Calculations on grain-boundary diffusion of Cl along the Σ11 (113)[1-10] symmetric tilt boundary of fcc Cu with RPBE (remark: the same calculation in r2SCAN missed its lab check) yield a ΔE_seg (reference: most stable solute site in bulk Cu, negative = segregation favored) of -0.42 eV.